Calculated properties

[HSE06@PBE] TeO3 (R-3c), at p = 15 GPa: computed minimum direct band gap = 3.117 eV
[MACE-MPA-0 (machine-learned potential)] LuYSi2O7 (C2/c): G_VRH = 63.69 GPa, polycrystalline Young's modulus (Hill) = 166.5 GPa, largest normal-mode wavenumber at the simulation cell's Brillouin-zone center = 1053 cm-1, energy difference ΔE with respect to the C2 ordered configuration = 3.552 meV/atom, Poisson's ratio from the Hill-averaged bulk and shear moduli = 0.307, longitudinal sound velocity v_l (polycrystalline) = 6.770 km/s